First-principles data

## iron tungsten nitride (FeWN2) in P6_3/mmc, #194
r2SCAN meta-GGA results
crystallographic density Dx: 11.36 g/cm^3
cohesive energy: 5.88 eV/atom
density of states at the Fermi energy: 0.223 per eV per atom

## magnesium mercury zinc selenide (MgHg2ZnSe4) in I-4, #82
r2SCAN+rVV10 results
crystallographic density Dx: 6.34 g/cm^3
energy relative to competing phases: 30 meV/atom
cohesive energy: 2.65 eV/atom

## Ba2Ca(O2)3 in C2/c, #15
r2SCAN meta-GGA results
crystallographic density Dx: 4.98 g/cm^3
energy relative to competing phases: 32 meV/atom
cohesive energy: 4.66 eV/atom

## As2O3 in P21
r2SCAN+rVV10 results
crystallographic density Dx: 4.12 g/cm^3
energy relative to competing phases: 11 meV/atom
cohesive energy: 4.22 eV/atom
lab value: As2O3 (phase not stated): density = 3870 kg/m³, cohesive energy = 4.16 eV per atom (heats of formation)

## RbCuSiTe2Se in C2221
r2SCAN+rVV10 results
crystallographic density Dx: 4.70 g/cm^3
energy relative to competing phases: 73 meV/atom
cohesive energy: 3.42 eV/atom

## Ag2HgSnS4 in I-4
r2SCAN+rVV10 results
crystallographic density Dx: 5.65 g/cm^3
energy relative to competing phases: 16 meV/atom
cohesive energy: 3.15 eV/atom
lab value: Ag2HgSnS4 (orthorhombic): density = 5.774 g/cm³ (calculated from lattice parameters, X-ray)

## calcium gold silicide (Ca8Au3Si12) in Cmmm, #65
r2SCAN meta-GGA results
crystallographic density Dx: 4.14 g/cm^3
energy relative to competing phases: 23 meV/atom
cohesive energy: 4.23 eV/atom
density of states at the Fermi energy: 0.23 per eV per atom

## rubidium gallium telluride (Rb2Ga7Te) in Cmce, #64
r2SCAN+rVV10 results
crystallographic density Dx: 4.66 g/cm^3
energy relative to competing phases: 22 meV/atom
cohesive energy: 2.88 eV/atom
density of states at the Fermi energy: 0.19 per eV per atom